Computed values

## Al1 N1 (P6₃mc, no. 186), cleavage fracture on a (10-10) plane decorated with Sn_Al substitutional defects, wurtzite, 1.62 Sn atoms/nm² (1 per 4 primitive surface cells), charge-neutral supercell, cleaved across an interlayer spacing of 1.79 Å, both faces terminated by Al and N
PBEsol on rescaled r2SCAN geometries results
remark: not checked against measurements
change in work of separation per Sn solute atom vs. the undoped crystal, without surface relaxation: -2.66 eV
peak cohesive stress in unrelaxed cleavage, approximated by the stress at r2SCAN's peak-stress opening: 37.4 GPa
relative shift of the maximum traction from the pure-crystal value, estimated at the opening of maximum traction in r2SCAN: -11.2 %